{"formula": "WCu5 (10-10) surface", "sg": "P6_322, no. 182", "case": "3.9 Å thick film", "xc": "DFT-PBEsol", "mean distance to the nearest neighbour [Å]": 2.434, "distance between the film's outermost nuclei [Å]": 4.595, "shortest distance between two atoms [Å]": 2.381}
{"formula": "TiSi3O8", "sg": "P2/m", "case": "neutral Ti vacancy, 48-atom cell", "xc": "DFT-r2SCAN", "remark": "doubtful: the moment doesn't fit the electron count, so bands are partly filled on this k-mesh", "net spin moment of the cell [μB]": 2.956, "largest spin moment on one atom [μB]": 0.418}